Computed values

## CaMgP2O7 [P-1, no. 2]
r²SCAN+U results
bulk modulus B0: 78 GPa

## Co15SiB16 [Cm, no. 8]
r2SCAN meta-GGA results
bulk modulus B0: 313 GPa